Simulation summary

the molybdenum mononitride/3C-SiC(110) metal-semiconductor junction was studied in r2SCAN with HSE06 band edges (remark: this method failed its lab check), where its Schottky barrier height for electrons equals 0.19 eV and its Schottky barrier height for holes equals 2.04 eV.
the PtSn/gallium nitride (0001) metal-semiconductor junction was studied in r2SCAN with HSE06 band edges (remark: this method failed its lab check), where its Schottky barrier height for electrons equals 1.12 eV and its Schottky barrier height for holes equals 2.03 eV.
Within r2SCAN+rVV10 with HSE06 band edges, P41212 Ti5Si4(101) on Pm-3m Ca3PN(110) (remark: this method failed a lab check: a barrier's change between two metals on one substrate) is found to have a Schottky barrier height for electrons of 1.24 eV and a Schottky barrier height for holes of 0.38 eV.
the Zr5Pb3/aluminum nitride (000-1) metal-semiconductor junction was studied in r2SCAN with HSE06 band edges (remark: this method failed its lab check), where its Schottky barrier height for electrons equals 2.05 eV and its Schottky barrier height for holes equals 3.56 eV.